{"compound": "Σ57 (558)[1-10] symmetric tilt grain boundary in bcc Nb", "method": "r2SCAN", "shortest Nb-Nb distance [Å]": 2.51}